First-principles data

PBE run on ordered Si0.125Ge0.875 in #215 finished: density ρ = 4.750 g/cm3, average distance from each atom to its closest neighbor = 2.463 Å, cell parameter a = 5.724 Å, average nearest-neighbor distance at the 4-coordinate Ge site = 2.483 Å
PBE run on B2 AuZn in Pm-3m, +2% biaxial strain in the (001) plane finished: density ρ = 13.39 g/cm3, average distance from each atom to its closest neighbor = 2.766 Å, minimum first-shell distance around Zn = 2.766 Å, maximum distance from Zn to its first-shell neighbors = 2.766 Å, lattice strain perpendicular to the (001) planes = -3.612 %
PBE run on rock-salt ZnTe finished: density ρ = 6.718 g/cm3, average distance from each atom to its closest neighbor = 2.878 Å, cell parameter a = 5.757 Å, average nearest-neighbor distance at the 6-coordinate Zn site = 2.878 Å [measured: ZnTe (zincblende, F-43m): density = 5.7 g/cm³]
r²SCAN run on CaPbTi2O6 in #123 finished: density ρ = 6.150 g/cm3, average distance from each atom to its closest neighbor = 2.098 Å, cell parameter a = 3.897 Å, lattice parameter c = 7.805 Å, average nearest-neighbor distance at the 12-coordinate Ca site = 2.718 Å
PBE run on NiCuAl2 in #160 finished: density ρ = 5.398 g/cm3, average distance from each atom to its closest neighbor = 2.498 Å, cell parameter a = 2.761 Å, lattice parameter c = 24.62 Å, average nearest-neighbor distance at the 12-coordinate Cu site = 2.661 Å
r²SCAN run on RuCrCN in #186 finished: density ρ = 8.101 g/cm3, average distance from each atom to its closest neighbor = 1.989 Å, cell parameter a = 2.800 Å, lattice parameter c = 10.81 Å, average nearest-neighbor distance at the 6-coordinate Cr site = 2.034 Å
PBE run on Zr2O3S in #25 finished: density ρ = 4.287 g/cm3, average distance from each atom to its closest neighbor = 2.102 Å, cell parameter a = 3.957 Å, unit-cell parameter b = 7.246 Å, lattice parameter c = 7.093 Å, average nearest-neighbor distance at the 4-coordinate S site = 2.678 Å
PBE run on CsCa2Nb3O10 in P4/mmm finished: density ρ = 4.503 g/cm3, average distance from each atom to its closest neighbor = 2.081 Å, cell parameter a = 3.945 Å, lattice parameter c = 15.44 Å, average nearest-neighbor distance at the 8-coordinate Cs site = 3.255 Å